When a ferroelectric orthorhombic HfO2 (100)/ZrN (100) stack is calculated with r2SCAN+rVV10 (remark: this method missed its lab check), the total (electronic + ionic) dielectric constant of the film's bulk phase along the interface normal is 18.5 and the bulk high-frequency dielectric constant of the film material along the film normal is 4.67.
When a trigonal La2O3 (0001)/Ir (110) stack is calculated with r2SCAN+rVV10 (remark: this method missed its lab check), the total (electronic + ionic) dielectric constant of the film's bulk phase along the interface normal is 24.9 and the bulk high-frequency dielectric constant of the film material along the film normal is 4.42.
We ran r2SCAN+rVV10 on a CaF2 (110)/RuO2 (100) stack (remark: this method missed its lab check) and found that its total (electronic + ionic) dielectric constant of the film's bulk phase along the interface normal is 7.05 and its bulk high-frequency dielectric constant of the film material along the film normal is 2.20.
We ran r2SCAN+rVV10 on a LaLuO3 (100)/Ag (110) stack (remark: this method missed its lab check) and found that its total (electronic + ionic) dielectric constant of the film's bulk phase along the interface normal is 25.0 and its bulk high-frequency dielectric constant of the film material along the film normal is 4.44.
We ran r2SCAN+rVV10 on P63/mmc BN(0001) on Fm-3m TiC(100) (remark: this method missed its lab check) and found that its total (electronic + ionic) dielectric constant of the film's bulk phase along the interface normal is 3.34 and its bulk high-frequency dielectric constant of the film material along the film normal is 2.77.
We ran r2SCAN+rVV10 on I41/amd HfSiO4(101) on Im-3m Mo(110) (remark: this method missed its lab check) and found that its total (electronic + ionic) dielectric constant of the film's bulk phase along the interface normal is 11.4 and its bulk high-frequency dielectric constant of the film material along the film normal is 3.77.
When a TiO2 (112) [I4_1/amd]/single-layer MoS2 stack is calculated with r2SCAN+rVV10 (remark: this method missed its lab check), the total (electronic + ionic) dielectric constant of the film's bulk phase along the interface normal is 50.9 and the bulk high-frequency dielectric constant of the film material along the film normal is 6.07.
When I41/amd HfSiO4(101) on P42/mnm IrO2(100) is calculated with r2SCAN+rVV10 (remark: this method missed its lab check), the total (electronic + ionic) dielectric constant of the film's bulk phase along the interface normal is 11.4 and the bulk high-frequency dielectric constant of the film material along the film normal is 3.77.
When a Si2N2O (010)/hexagonal Co (10-11) stack is calculated with r2SCAN+rVV10 (remark: this method missed its lab check), the total (electronic + ionic) dielectric constant of the film's bulk phase along the interface normal is 6.12 and the bulk high-frequency dielectric constant of the film material along the film normal is 3.27.
We ran r2SCAN+rVV10 on an YOF (01-12)/α-W (111) stack (remark: this method missed its lab check) and found that its total (electronic + ionic) dielectric constant of the film's bulk phase along the interface normal is 12.1 and its bulk high-frequency dielectric constant of the film material along the film normal is 3.31.
We ran r2SCAN+rVV10 on a trigonal SiO2 (10-10)/Rh (111) stack (remark: this method missed its lab check) and found that its total (electronic + ionic) dielectric constant of the film's bulk phase along the interface normal is 4.51 and its bulk high-frequency dielectric constant of the film material along the film normal is 2.43.
When a Zr3GeO8 (103)/NiAl (110) stack is calculated with r2SCAN+rVV10 (remark: this method missed its lab check), the total (electronic + ionic) dielectric constant of the film's bulk phase along the interface normal is 19.2 and the bulk high-frequency dielectric constant of the film material along the film normal is 4.68.
When a SrHfO3 (010)/Rh (100) stack is calculated with r2SCAN+rVV10 (remark: this method missed its lab check), the total (electronic + ionic) dielectric constant of the film's bulk phase along the interface normal is 29.0 and the bulk high-frequency dielectric constant of the film material along the film normal is 4.09.
When P63/mmc BN(0001) on monolayer ZrS2 is calculated with r2SCAN+rVV10 (remark: this method missed its lab check), the total (electronic + ionic) dielectric constant of the film's bulk phase along the interface normal is 3.34 and the bulk high-frequency dielectric constant of the film material along the film normal is 2.77.
We ran r2SCAN+rVV10 on an AlGaN2 (010)/cubic TaN (100) stack (remark: this method missed its lab check) and found that its total (electronic + ionic) dielectric constant of the film's bulk phase along the interface normal is 8.62 and its bulk high-frequency dielectric constant of the film material along the film normal is 4.74.
When a tetragonal HfO2 (100) (distorted by relaxation)/RuO2 (100) stack is calculated with r2SCAN+rVV10 (remark: this method missed its lab check), the total (electronic + ionic) dielectric constant of the film's bulk phase along the interface normal is 89.9 and the bulk high-frequency dielectric constant of the film material along the film normal is 4.92.
We ran r2SCAN+rVV10 on P-1 HfZrO4(001) on Fm-3m Cu(100) (remark: this method missed its lab check) and found that its total (electronic + ionic) dielectric constant of the film's bulk phase along the interface normal is 15.5 and its bulk high-frequency dielectric constant of the film material along the film normal is 4.53.
When a monoclinic Al2O3 (100)/Fe (100) stack is calculated with r2SCAN+rVV10 (remark: this method missed its lab check), the total (electronic + ionic) dielectric constant of the film's bulk phase along the interface normal is 8.03 and the bulk high-frequency dielectric constant of the film material along the film normal is 3.01.
When a TeO2 (101)/Au (100) stack is calculated with r2SCAN+rVV10 (remark: this method missed its lab check), the total (electronic + ionic) dielectric constant of the film's bulk phase along the interface normal is 21.9 and the bulk high-frequency dielectric constant of the film material along the film normal is 5.22.
When P63/m Si3N4(0001) on Fm-3m CoSi2(111) is calculated with r2SCAN+rVV10 (remark: this method missed its lab check), the total (electronic + ionic) dielectric constant of the film's bulk phase along the interface normal is 7.77 and the bulk high-frequency dielectric constant of the film material along the film normal is 4.09.
When a Lu2O3 (110)/Nb (110) stack is calculated with r2SCAN+rVV10 (remark: this method missed its lab check), the total (electronic + ionic) dielectric constant of the film's bulk phase along the interface normal is 11.8 and the bulk high-frequency dielectric constant of the film material along the film normal is 3.94.
When a BeO (11-20)/ZrN (100) stack is calculated with r2SCAN+rVV10 (remark: this method missed its lab check), the total (electronic + ionic) dielectric constant of the film's bulk phase along the interface normal is 6.71 and the bulk high-frequency dielectric constant of the film material along the film normal is 2.95.
We ran r2SCAN+rVV10 on I-42d SiO2(100) on P4/mmm TiAl(101) (remark: this method missed its lab check) and found that its total (electronic + ionic) dielectric constant of the film's bulk phase along the interface normal is 3.75 and its bulk high-frequency dielectric constant of the film material along the film normal is 2.20.
We ran r2SCAN+rVV10 on a LaScO3 (100)/Pd (110) stack (remark: this method missed its lab check) and found that its total (electronic + ionic) dielectric constant of the film's bulk phase along the interface normal is 28.2 and its bulk high-frequency dielectric constant of the film material along the film normal is 4.65.
When a LaOBr (001)/TiAl (110) stack is calculated with r2SCAN+rVV10 (remark: this method missed its lab check), the total (electronic + ionic) dielectric constant of the film's bulk phase along the interface normal is 11.1 and the bulk high-frequency dielectric constant of the film material along the film normal is 4.27.
We ran r2SCAN+rVV10 on P42/mnm MgF2(110) on Fm-3m NbN(100) (remark: this method missed its lab check) and found that its total (electronic + ionic) dielectric constant of the film's bulk phase along the interface normal is 5.29 and its bulk high-frequency dielectric constant of the film material along the film normal is 1.96.
When a MgAl2O4 (100)/Au (100) stack is calculated with r2SCAN+rVV10 (remark: this method missed its lab check), the total (electronic + ionic) dielectric constant of the film's bulk phase along the interface normal is 7.88 and the bulk high-frequency dielectric constant of the film material along the film normal is 2.94.
We ran r2SCAN+rVV10 on a SrHfO3 (010)/Au (100) stack (remark: this method missed its lab check) and found that its total (electronic + ionic) dielectric constant of the film's bulk phase along the interface normal is 29.0 and its bulk high-frequency dielectric constant of the film material along the film normal is 4.09.
We ran r2SCAN+rVV10 on a hexagonal BN (0001)/Au (111) stack (remark: this method missed its lab check) and found that its total (electronic + ionic) dielectric constant of the film's bulk phase along the interface normal is 3.34 and its bulk high-frequency dielectric constant of the film material along the film normal is 2.77.
We ran r2SCAN+rVV10 on a rhombohedral LaAlO3 (11-20) (distorted by relaxation)/RuAl (110) stack (remark: this method missed its lab check) and found that its total (electronic + ionic) dielectric constant of the film's bulk phase along the interface normal is 24.9 and its bulk high-frequency dielectric constant of the film material along the film normal is 4.45.
When C2/c Ta2O5(100) on P-6m2 WN(0001) is calculated with r2SCAN+rVV10 (remark: this method missed its lab check), the total (electronic + ionic) dielectric constant of the film's bulk phase along the interface normal is 28.0 and the bulk high-frequency dielectric constant of the film material along the film normal is 5.12.
When a hexagonal BN (0001)/Fe (110) stack is calculated with r2SCAN+rVV10 (remark: this method missed its lab check), the total (electronic + ionic) dielectric constant of the film's bulk phase along the interface normal is 3.34 and the bulk high-frequency dielectric constant of the film material along the film normal is 2.77.